Formula; Symmetry; System; Method; Remark; Result; observed
FePd4Co3Pt; Cm; -; EAM (force field); -; bulk modulus K 201 GPa; -
YGaF6(001) slab; Fm-3m; 16.2 Å thick film; mBEEF; doubtful: it includes the strain energy of another functional's geometry; E_surf 0.7 J/m^2; -
Ca2NCl (calcium nitride chloride); P6_3/mmc; (11-20) slab, 5.4 Å thick film; HSE06; -; electron affinity (EA) 1.9 eV; -
BaPt4In6; I-42m; -; r2SCAN; -; electronic DOS in a window of about ±0.4 eV centered on the Fermi energy 0.337 states/eV per atom; -
GdCu2Si2; I4/mmm; -; PBEsol; -; calculated band gap Eg 0.0 eV; -
CaZrTeO6; P312; S(O), 1/18 substitution; HSE06; -; "unit-cell parameter a 5.410 Å; cell parameter along the c axis 5.118 Å; average distance from the impurity site to the 2 nearest atoms 2.448 Å; volume change per atom 4.294 %"; -
Ti4W(010) slab; P2_1/m; 9.1 Å thick film; r2SCAN+SOC; doubtful: it includes the strain energy of another functional's geometry; E_surf 2.1 J/m^2; -
A15 Nb3Au; -; -; PBEsol; -; electronic DOS in a window of about ±0.4 eV centered on the Fermi energy 1.158 states/eV per atom; -
Sc2MnRh3(100) slab; Cmmm; 8.7 Å thick film; HSE06; -; magnetic moment 0.8 μB/atom; -
AuSn2; C2/c; (001) surface, 8.6 Å film; PBEsol; -; work function φ 4.4 eV; -
ilmenite-type nickel titanium trioxide; -; Rh(Ti), 1/8 substitution; r2SCAN; not the ground state; "cell spin magnetic moment 15 μ_B; maximum site-projected spin moment 1.656 μ_B"; -
BiPO4 (bismuth orthophosphate); Cmcm; (100) slab, 10.5 Å thick film; PBEsol+D3(BJ); -; calculated band gap Eg 3.2 eV; bulk BiPO4 (phase not stated): band gap 3.85 eV
Ca6S5(010) slab; C2/m; 17.9 Å thick film; PBEsol; -; electron affinity (EA) 2.7 eV; -
Mg4Au3Cu(11-20) slab; R-3m; 6.8 Å thick film; r2SCAN; -; work function φ 4.0 eV; -
Sn2Te5(100) slab; C2/m; 11.7 Å thick film; HSE06; -; "average nearest-neighbour interatomic distance 2.837 Å; slab thickness between the outermost nuclei 9.127 Å; minimum interatomic distance 2.788 Å"; -
Mo2GaC; R3m; -; PBEsol; -; enthalpy of formation -0.2 eV/atom; -
Mg2C3 (dimagnesium tricarbide); C2/m; (010) slab, 9.3 Å thick film; r2SCAN; -; electron affinity (EA) 2.2 eV; -
ordered Mg2.5Zn0.5Ag; Pbam; neutral Va(Zn), 32-atom simulation cell; r2SCAN; -; "mean outward relaxation of the nearest neighbours around the defect -0.059 Å; largest displacement of a host atom 0.131 Å"; -
Fe5Ga(100) slab; C2/m; 10.3 Å thick film; PBEsol; -; "electronic DOS in a window of about ±0.2 eV centered on the Fermi energy 0.877 states/eV per atom; DOS spin polarization near EF -23.14 %; maximum site-projected spin moment 2.623 μ_B"; -
ScHf2Pt2; P4/mbm; neutral Hf(Sc), 30-atom simulation cell; vdW-DF2; -; electronic DOS in a window of about ±0.4 eV centered on the Fermi energy 0.971 states/eV per atom; -
CaTiSb2; R-3m; -; PBEsol; -; electronic DOS in a window of about ±0.4 eV centered on the Fermi energy 0.474 states/eV per atom; -
ScGaAl6N8; Pm; neutral N vacancy (site 4 of 8), 32-atom cell, from the pure elements; HSE06; doubtful: it includes the strain energy of another functional's geometry; E_form 4.8 eV; -
Mg6In2N; Fm-3m; neutral In vacancy, 72-atom cell; PBEsol; -; electronic DOS in a window of about ±0.4 eV centered on the Fermi energy 0.385 states/eV per atom; -
SrCa2Au; P4/mmm; Ni substituting for Au, 1 in 8; HISS; -; electronic DOS in a window of about ±0.4 eV centered on the Fermi energy 0.728 states/eV per atom; -
NbW2Mo8(110) slab; C2/m; 8.3 Å thick film; r2SCAN+SOC; doubtful: it includes the strain energy of another functional's geometry; E_surf 3.4 J/m^2; -
Cu3AsS4; P-43m; Cd(Cu), 1/12 substitution; r2SCAN; -; substitution energy E_sub -0.2 eV; -
Ti3Ru; Cmcm; (010) surface, 17.7 Å film; HSE06; -; electronic DOS in a window of about ±0.2 eV centered on the Fermi energy 0.605 states/eV per atom; -
WFePd6; P4/mmm; neutral Va(W), 32-site supercell, all Δμ = 0 relative to the elemental phases; PET-OMat-S (machine-learned potential); -; E_form -0.1 eV; -
Pd9Cu2Bi; P4/mmm; neutral Va(Pd) (site 3 of 4), 24-atom simulation cell; v2-sregTM; -; electronic DOS in a window of about ±0.4 eV centered on the Fermi energy 0.846 states/eV per atom; -
L12 Pt3In; Pm-3m; Fe(In), 1/8 substitution; LDA; doubtful; cell spin magnetic moment 0.001 μ_B; -
SrMg2Rh(11-20) slab; R3m; 6.9 Å thick film; r2SCAN+SOC; -; work function φ 3.1 eV; -
Sc4MoAl3; I4/mmm; neutral Va(Sc), 32-site supercell, all Δμ = 0 relative to the elemental phases; HSE06; doubtful: it includes the strain energy of another functional's geometry; E_form 3.3 eV; -